Calculated properties

lithium tetrachloroiodate in P-1 / r²SCAN+D4 / lowest optic-mode frequency ω_opt,min: 18 cm-1 / highest optical phonon frequency for q → 0 including the nonanalytic term: 337 cm-1 / total width of the hyperbolic bands: 287 cm-1 / lowest IR-active phonon frequency: 18 cm-1
CdZnCl4 in I-4 / r²SCAN / ΔE_f: -1.33 eV per atom
yavapaiite-type BaZr(PO4)2 / r²SCAN (remark: without LO-TO splitting) / highest Γ-point phonon frequency: 1191 cm-1
BeScON in P3m1 / r²SCAN / ΔE_f: -2.38 eV per atom